Simulation summary

We ran r2SCAN meta-GGA on Ca on Al's site next to Ti on Al's site in wurtzite AlN (P63mc) (charge 0, atom: N with 1 Ti at 1.85 Å, 2 Al at 1.87 Å and 1 Ca at 2.23 Å, 1.9 Å from the defect) and found that its Bader charge of N (ground state) is -1.96 e and its change in the Bader charge of N (from the perfect crystal) is 0.44 e.